Computed values

We ran r²SCAN+rVV10 on a zero-bias MIM junction of FE Hf₀.₅Zr₀.₅O₂(001) (Pca2_1) with Mo(110) on both sides (8 cation planes thick, ordered alloy, bcc Mo strained to fit the film, single domain, polarization counted from cubic fluorite, with Si in place of all the outermost cations at its top interface, polarized away from the top interface, at the interface that the polarization points toward) (remark: not checked against measurements; the film reconstructed here) and found that its interfacial separation (outermost film cations to first electrode plane) is 2.57 Å, its vertical buckling in the electrode's terminating layer at the interface is 0.31 Å, its total Bader charge in the interface-side half of the electrode slab is 0.44 e/nm², its average net Bader charge of the outermost O in the film is -1.26 e and its greatest out-of-plane protrusion of the film's O atoms past its interfacial cation layer is 1.10 Å.